Pd15Al16 [Fm-3m] was studied in DFT (r2SCAN), where its formation energy per atom equals -0.9 eV per atom. Within a learned potential, on a structure that the potential relaxed and DFT didn't, ordered Ga₀.₅Al₀.₅Te [R3m] is found to have a V_MLIP (MLIP-relaxed geometry, not DFT-relaxed) of 30.14 Å3/atom, a MLIP formation energy (MLIP-relaxed structure, no DFT relaxation) of -0.468 eV per atom and a MLIP energy above competing phases (MLIP-relaxed structure, no DFT relaxation) of 6 meV per atom. Cu₄Na₃Se₄ [C2/m] was studied in r2SCAN+rVV10, where its volume per atom equals 19 Å3/atom. Within hybrid DFT (HSE06), NaBeN [P4/nmm] is found to have a theoretical band gap of 3.7 eV. Zn₂₃Tm₆ [Fm3̄m] was studied in r2SCAN, at 300 K with vibrations, where its vibrationally corrected r²SCAN volume at 300 K equals 16.84 Å3/atom. AuCaAs [F4̄3m] (temperature: 300) was studied in scattering in proportion to the density of states in r2SCAN with spin-orbit coupling, where its thermoelectric power of the undoped compound at 300 K, with relaxation time inversely proportional to the density of states equals 42 μV K⁻¹. Within GW (G0W0 from r2SCAN), SnMg₂Ba₂N₄ [Ibam] (start: r²SCAN) is found to have a theoretical band gap of 2.9 eV. Within optB86b-vdW, Au₃Na₂CsP₂ [R3̄m] is found to have a crystallographic density Dx of 7.05 g/cm^3 and an energy relative to competing phases of 26 meV per atom. AlOCl [Pca21] was studied in hybrid DFT (HSE06), where its theoretical smallest direct band-gap energy Eg,dir equals 5.63 eV. Ti₂SrBaO₆ [Cm] was studied in evGW0, where its theoretical band gap equals 4.4 eV. Experiment gives Ba0.5Sr0.5TiO3 (alloy, Pm-3m) an optical gap of 3.2 eV (film, spin-coated at 8000 rpm on Si(100), annealed 850 C, reflectance Tauc plot). PdK₂F₄ [C2/m] was studied in DFT (r2SCAN), where its optical permittivity ε_opt equals 2.29, its lowest optical phonon frequency equals 116 cm-1, its max. Gamma-point phonon frequency (incl. LO/TO splitting) equals 566 cm-1, its summed width of the hyperbolic frequency windows equals 161 cm-1 and its lowest polar phonon frequency equals 127 cm-1. MnMgSeS [Pna2₁] was studied in DFT (r2SCAN), where its crystallographic density Dx equals 3.31 g/cm^3, its energy relative to competing phases equals 19 meV per atom and its cohesion energy equals 3.89 eV per atom.